DFT results

initially bare Ru(10-10), after adsorbing 8.7 Br per nm² (0.92 nm² cell) was studied in r²SCAN+rVV10 (remark: r2SCAN+rVV10's magnetism here may be an artefact), where its mean Bader charge (added Br bonded to 3 Ru) equals -0.35 e and its mean Br-Ru bond length (added Br bonded to 3 Ru) equals 2.616 Å.